We ran r2SCAN meta-GGA on Ga3Pt2Sc3 (#189) and found that its E_f is -0.97 eV per atom. When CaIrPtSn4Sr (#38) is calculated with HSE06 hybrid DFT, the E_f is -0.71 eV per atom. We ran MACE-MPA-0 (machine-learned potential) on Ge3Si (P21/m) and found that its E_f is 0.00 eV per atom. When BNbO4 (#216) is calculated with SevenNet-l3i5 (machine-learned potential), the E_f is -2.42 eV per atom. When HfN4NbZr2 (#123) is calculated with HSE06 hybrid DFT (remark: doubtful: it includes the strain energy of another functional's geometry), the E_f is -1.63 eV per atom. When Hf3P (#82) is calculated with r²SCAN+SOC (remark: doubtful: it includes the strain energy of another functional's geometry), the E_f is -0.85 eV per atom. When BiO3Y (#148) is calculated with rSCAN (remark: doubtful: it includes the strain energy of another functional's geometry), the E_f is -2.58 eV per atom. When CaMg5Pt6 (#65) is calculated with PET-MAD-S 1.6 (machine-learned potential), the E_f is -0.88 eV per atom. When PSYZn (#166) is calculated with rVV10, the E_f is -1.23 eV per atom. When Ag3InMg2 (#164) is calculated with GGA-PBEsol, the E_f is -0.21 eV per atom. We ran AM05 on Nb3Pt2Ti4 (#164) (remark: doubtful: it includes the strain energy of another functional's geometry) and found that its E_f is -0.51 eV per atom. We ran MACE-MPA-0 (machine-learned potential) on Se4Zr5 (#87) and found that its E_f is -1.17 eV per atom. When AsBaSc (#129) is calculated with r²SCAN+SOC (remark: doubtful: it includes the strain energy of another functional's geometry), the E_f is -1.11 eV per atom. We ran r²SCAN+rVV10 on AgAl15Ni2Ti3 (#8) and found that its E_f is -0.15 eV per atom. When La3ZnIn2 (P-3m1) is calculated with r²SCAN+SOC (remark: doubtful: it includes the strain energy of another functional's geometry), the E_f is -0.53 eV per atom. When Hf2O (#58) is calculated with SevenNet-l3i5 (machine-learned potential), the E_f is -1.71 eV per atom. When AlO2Rb (#122) is calculated with r²SCAN+D3(BJ)-ATM, the E_f is -2.82 eV per atom. When YPt2Al (R-3m) is calculated with rev-vdW-DF2 (remark: doubtful: it includes the strain energy of another functional's geometry), the E_f is -1.12 eV per atom. When CNbTi2 (#12) is calculated with r²SCAN+rVV10 (remark: doubtful: it includes the strain energy of another functional's geometry), the E_f is -0.52 eV per atom. We ran HSE06 hybrid DFT on GeTi2 (#140) (remark: doubtful: it includes the strain energy of another functional's geometry) and found that its E_f is -0.63 eV per atom. We ran r²SCAN+D3(BJ)+SOC on Ag4AuIn (#65) (remark: doubtful: it includes the strain energy of another functional's geometry) and found that its E_f is -0.08 eV per atom. When IrPtRu4W2 (#38) is calculated with SCAN+rVV10, the E_f is -0.31 eV per atom. We ran r2SCAN meta-GGA on IrRh5Ti2 (#139) and found that its E_f is -0.70 eV per atom. We ran HSE06 hybrid DFT on Co2Ge2Ru4Si (#38) (remark: doubtful: the cell isn't fully relaxed) and found that its E_f is -0.33 eV per atom. We ran r2SCAN meta-GGA on Co5NbSc4 (#123) and found that its E_f is -0.30 eV per atom. We ran vdW-DF2 on GaTiZnZr (#119) (remark: doubtful: it includes the strain energy of another functional's geometry) and found that its E_f is -0.21 eV per atom. When Au4Ag2Sn3 (C2/m) is calculated with HSE06 hybrid DFT, the E_f is -0.05 eV per atom. When La4YSn3 (I4/mcm) is calculated with WC (remark: doubtful: it includes the strain energy of another functional's geometry), the E_f is -0.74 eV per atom. When AlIn2PdPt2Zr3 (#38) is calculated with r2SCAN meta-GGA, the E_f is -0.93 eV per atom. When AlCr4Te8 (#216) is calculated with GGA-PBEsol, the E_f is -0.16 eV per atom. We ran r²SCAN+rVV10 on InMnF3 (C2/m) (remark: not the ground state; doubtful: it includes the strain energy of another functional's geometry) and found that its E_f is -2.40 eV per atom. When As4BiLa5 (#166) is calculated with N12 (remark: doubtful: it includes the strain energy of another functional's geometry), the E_f is -1.33 eV per atom.